Simulation summary

At the HSE06 on r2SCAN geometries level, interstitial lanthanum atom at a 30° Shockley partial dislocation in silicon (space group Fd-3m, No. 227) (Burgers vector 1/6⟨112⟩, line along ⟨110⟩, glide plane (111), core structure: glide set, with its core atoms paired along the line, one defect per 15.4 Å of line) (remark: the same calculation in r2SCAN missed its lab check) shows a segregation energy to the dislocation for charge state +1, sign chosen so that positive means attraction of 3.50 eV. At the HSE06 hybrid DFT level, Zr in an interstitial position (Zr_i) in β-silicon nitride (in the lowest-energy configuration along its migration path) (remark: not checked against measurements) shows a relaxation volume ΔV_rel of the +2 charge state, Fermi energy at the valence band edge of 5.1 Å3 and an Ω_rel for q = +2 with E_F at the conduction-band minimum of 9.5 Å3.